| Crystal | System | Functional | Remark | Length of the Mo-H bond created by the reaction, measured in the product [Å] |
|---|---|---|---|---|
| β-Si3N4(0001) with 6.0 OH and 6.0 NH per nm², carrying the product of O-H* + Mo(C6H6)2 → O-Mo(C6H6)(C6H6·H)* | reaction Mo(C6H6)(C6H6·H)* + H2 → Mo(C6H6·H)(H2)* + C6H6 (with the co-reactant's H-H bond parted), 1.50 nm² cell | r2SCAN+rVV10 | the slab has a lower form | 1.67 |
| a-TiO$_2$ (4.1 OH nm⁻²) with adsorbed Mo(C$_6$H$_6$) formed from Mo(C$_6$H$_6$)$_2$ by release of C$_6$H$_6$ | reaction Mo(C6H6)* + H2 → Mo(H2)* + C6H6 (with the co-reactant's H-H bond parted), 1.46 nm² cell | r2SCAN+rVV10 | one patch of a glass that a learned potential made; the precursor's own reaction is doubtful | 1.70 |
| m-ZrO$_2$($\bar{1}$11), hydroxylated with 4.5 μ2-OH per nm², bearing the product of O-H* + MoO$_2$Br$_2$ → O-MoO$_2$Br* + HBr | reaction MoO2Br* + H2 → MoHO2* + HBr, 1.33 nm² cell | r2SCAN+rVV10 | the reference surface relaxed to a lower form | 1.73 |